Calculated properties

r2SCAN gives rhombohedral Ba2AlSbO6 [R-3m] a donor level depth EC − ED (hydrogenic model) of 36.97 meV, an effective Bohr radius of a hydrogenic donor of 11.7 angstrom and a static dielectric constant for point-charge screening of 16.4.
r2SCAN gives monoclinic Li7Mg2Ga7O16 [P2/m] a donor level depth EC − ED (hydrogenic model) of 35.47 meV, an effective Bohr radius of a hydrogenic donor of 13.4 angstrom and a static dielectric constant for point-charge screening of 14.9.
r2SCAN gives orthorhombic HfSnO4 [Pnc2] a donor level depth EC − ED (hydrogenic model) of 33.73 meV, an effective Bohr radius of a hydrogenic donor of 13.5 angstrom and a static dielectric constant for point-charge screening of 15.6.
r2SCAN gives orthorhombic ScInO3 [Ibca] a donor level depth EC − ED (hydrogenic model) of 37.00 meV, an effective Bohr radius of a hydrogenic donor of 14.6 angstrom and a static dielectric constant for point-charge screening of 13.2.
r2SCAN gives rhombohedral ScGa3O6 [R3] a donor level depth EC − ED (hydrogenic model) of 23.22 meV, an effective Bohr radius of a hydrogenic donor of 19.6 angstrom and a static dielectric constant for point-charge screening of 15.7.
r2SCAN+rVV10 predicts that Ag5Ga5Te6S4 [C222] has a donor level depth EC − ED (hydrogenic model) of 10.74 meV, an effective Bohr radius of a hydrogenic donor of 57.4 angstrom and a static dielectric constant for point-charge screening of 11.7.
r2SCAN gives brownmillerite Ba2In2O5 a donor level depth EC − ED (hydrogenic model) of 24.13 meV, an effective Bohr radius of a hydrogenic donor of 20.8 angstrom and a static dielectric constant for point-charge screening of 14.2.
LDA gives LaSb2O4Cl [P4/mmm] a donor level depth EC − ED (hydrogenic model) of 1.92 meV, an effective Bohr radius of a hydrogenic donor of 76.4 angstrom and a static dielectric constant for point-charge screening of 51.5.
r2SCAN gives cubic K2ZrTeO6 [Fm-3m] a donor level depth EC − ED (hydrogenic model) of 25.44 meV, an effective Bohr radius of a hydrogenic donor of 16.2 angstrom and a static dielectric constant for point-charge screening of 17.2.
r2SCAN gives rhombohedral NaGaO2 [R-3m] a donor level depth EC − ED (hydrogenic model) of 62.24 meV, an effective Bohr radius of a hydrogenic donor of 11.8 angstrom and a static dielectric constant for point-charge screening of 9.8.
r2SCAN gives monoclinic Rb2ScInO4 [C2/m] a donor level depth EC − ED (hydrogenic model) of 38.30 meV, an effective Bohr radius of a hydrogenic donor of 13.3 angstrom and a static dielectric constant for point-charge screening of 14.1.
r2SCAN gives tetragonal Sr3GeO5 [P4/ncc] a donor level depth EC − ED (hydrogenic model) of 51.06 meV, an effective Bohr radius of a hydrogenic donor of 11.0 angstrom and a static dielectric constant for point-charge screening of 12.9.
r2SCAN gives monoclinic Sr2CaTeO6 [C2/m] a donor level depth EC − ED (hydrogenic model) of 56.98 meV, an effective Bohr radius of a hydrogenic donor of 9.2 angstrom and a static dielectric constant for point-charge screening of 14.0.
PBEsol predicts that rhombohedral PbGe(BO3)2 [R-3] has a donor level depth EC − ED (hydrogenic model) of 47.92 meV, an effective Bohr radius of a hydrogenic donor of 9.6 angstrom, a shallow-acceptor binding energy (hydrogenic effective-mass model) of 217.79 meV, an effective acceptor Bohr radius aA of 2.4 angstrom and a static dielectric constant for point-charge screening of 16.1.
r2SCAN+rVV10 gives Hg3PCl3 [P-3m1] a donor level depth EC − ED (hydrogenic model) of 18.79 meV, an effective Bohr radius of a hydrogenic donor of 22.5 angstrom and a static dielectric constant for point-charge screening of 17.7.
r2SCAN predicts that tetragonal Na2CdS2 [P-4m2] has a donor level depth EC − ED (hydrogenic model) of 36.02 meV, an effective Bohr radius of a hydrogenic donor of 19.7 angstrom and a static dielectric constant for point-charge screening of 10.1.